First-principles data

rev-vdW-DF2 gives RhCp(CO)2 adsorbed on Rh(211) precovered with 11.2 H per nm² (supercell area of 1.78 nm²) (remark: an adsorbate's ring lies on the surface, and has nearly left its metal) an adsorbate net charge from Bader charge analysis of -0.32 e, an adsorption-induced work function change of -0.42 eV and an upper end of the adsorbate's harmonic vibrational spectrum of 3124 cm-1.
rev-vdW-DF2 gives H<sub>2</sub>O<sub>2</sub> on Ir(111) with 7.8 preadsorbed CO per nm² (supercell area of 1.03 nm²) an adsorbate net charge from Bader charge analysis of 0.06 e, an adsorption-induced work function change of -0.47 eV and an upper end of the adsorbate's harmonic vibrational spectrum of 3518 cm-1.
rev-vdW-DF2 gives CH<sub>3</sub>CHOH on Ru(0001) with 4.9 preadsorbed C<sub>2</sub>H<sub>5</sub> per nm² (supercell area of 1.02 nm²) (remark: the layer has a lower arrangement that the search missed; the search may have missed a lower arrangement of the layer) an adsorbate net charge from Bader charge analysis of -0.28 e, an adsorption-induced work function change of -0.25 eV and an upper end of the adsorbate's harmonic vibrational spectrum of 3599 cm-1.